At the r²SCAN level, the neutral H interstitial in LaScCu₄ (space group #191) (24-atom cell, from the pure elements) shows a formation energy of -0.34 eV.

According to vdW-DF2, a neutral Cd vacancy (site 5 of 7) in Cd7SnS2Se6 (space group P1) (32-atom cell, from the pure elements) (remark: doubtful: it includes the strain energy of another functional's geometry) has a formation energy of 0.84 eV.

At the r2SCAN+rVV10 level, a neutral Ni-on-Al antisite defect in Hf₄NiAl (space group #124) (24-atom cell, from the pure elements) shows a formation energy of 0.43 eV.

According to rSCAN, a neutral Se vacancy in MoSeTe (space group P63mc) (24-atom cell, from the pure elements) (remark: doubtful: it includes the strain energy of another functional's geometry) has a formation energy of 3.29 eV.